{"formula": "BaHBr (barium hydride bromide)", "sg": "P4/nmm, #129", "xc": "r2SCAN+rVV10", "compression modulus [GPa]": 35}
{"formula": "Ni5SbSe2", "sg": "I4/mmm, #139", "xc": "r2SCAN+rVV10", "compression modulus [GPa]": 58}
{"formula": "Mo6V", "sg": "R-3m, #166", "xc": "r2SCAN meta-GGA", "compression modulus [GPa]": 263}
{"formula": "O7Si2SrZr", "sg": "C2, #5", "xc": "r2SCAN meta-GGA", "compression modulus [GPa]": 141}
{"formula": "Ca3Pd8Pt", "sg": "R-3m, #166", "xc": "r2SCAN meta-GGA", "compression modulus [GPa]": 122}
{"formula": "C2H4O6P2Sn2", "sg": "P21/c", "xc": "r2SCAN+rVV10", "compression modulus [GPa]": 24}
{"formula": "AuCu2Pd2", "sg": "C2/m, #12", "xc": "r2SCAN meta-GGA", "compression modulus [GPa]": 168}
{"formula": "As2Fe3Ti2", "sg": "R3m, #160", "xc": "r2SCAN meta-GGA", "compression modulus [GPa]": 206}
{"formula": "Ba2Pt3Zn", "sg": "Pmm2, #25", "xc": "r2SCAN meta-GGA", "compression modulus [GPa]": 69}
{"formula": "Li3Nd3W2O12", "sg": "Ia-3d", "xc": "r2SCAN meta-GGA", "compression modulus [GPa]": 135}
{"formula": "Ge3Sr7", "sg": "P63mc, #186", "xc": "r2SCAN meta-GGA", "compression modulus [GPa]": 23}
{"formula": "InPdPt2Sn2Y3", "sg": "Amm2, #38", "xc": "r2SCAN meta-GGA", "compression modulus [GPa]": 110}